Calculated properties

LaCu2Ga2 (space group I4/mmm) by r2SCAN → theoretical bandgap energy 0.00 eV